DFT results

## short-circuited W(110)/Pca2_1-HfO₂(001)/W(110) heterostructure, 8 cation planes thick, bcc W strained to fit the film, abrupt single-domain model, polarization counted from cubic fluorite, with 1/2 O removed for each outermost cation at its top interface
RPBE on r2SCAN+rVV10 geometries results
remark: not checked against measurements
shift in the average of the top and bottom electron barriers on switching the polarization from down to up: -0.48 eV
energy per unit area for upward polarization relative to downward: 0.29 J m-2

## short-circuited Mo(110)/wurtzite Al₀.₆₇Sc₀.₃₃N(0001)/Mo(110) capacitor, 8 cation planes thick, ordered alloy with zigzag chains of the rarer cation, bcc Mo strained to fit the film, single domain, with Si in place of all the outermost cations at its top interface
PBEsol on r2SCAN+rVV10 geometries results
remark: not checked against measurements; an interface reacted
shift in the average of the top and bottom electron barriers on switching the polarization from down to up: 0.44 eV
energy per unit area for upward polarization relative to downward: -0.36 J m-2

## short-circuited Pt(111)/wurtzite Al₀.₆₇Sc₀.₃₃N(0001)/Pt(111) capacitor, 8 cation planes thick, ordered alloy with zigzag chains of the rarer cation, fcc Pt strained to fit the film, abrupt single-domain model, with Al in place of the metal of the electrode's first plane at its top interface
LDA on r2SCAN+rVV10 geometries results
remark: not checked against measurements; an electrode reconstructed
shift in the average of the top and bottom electron barriers on switching the polarization from down to up: -0.55 eV
energy per unit area for upward polarization relative to downward: 3.66 J m-2

## short-circuited Mo(110)/Pca2_1-ZrO₂(001)/Mo(110) heterostructure, 8 cation planes thick, bcc Mo strained to fit the film, abrupt single-domain model, polarization counted from cubic fluorite, with 1/2 O removed and 1/2 N added for each outermost cation at its top interface
r2SCAN+rVV10 results
remark: not checked against measurements
shift in the average of the top and bottom electron barriers on switching the polarization from down to up: -0.36 eV
energy per unit area for upward polarization relative to downward: -0.06 J m-2
top-electrode voltage that equalises the energies of the two polarisation states (to first order): 0.06 V